Calculated properties

Formula  Symmetry  Method  DOS within ~0.2 eV of EF [states/eV per atom]  Voigt–Reuss–Hill shear modulus [GPa]  Modulus of elasticity (Hill average) [GPa]  Stiffness matrix element C11 [GPa]  Stiffness matrix element C12 [GPa]  Stiffness matrix element C13 [GPa]
Sc2N  P63mc  PBEsol  0.816  55.20  140.9  238.7  70.01  36.08